Computed values

HSE06 hybrid DFT predicts that a (100)-cut slab of intermetallic AuIn<sub>8</sub>Bi<sub>2</sub> (about 8 Å thick (on the ordered crystal's own axes), with Sn for the outermost In) (remark: doubtful) has a density of states N(E) averaged over approximately E<sub>F</sub> ± 0.2 eV of 0.614 states/eV per atom.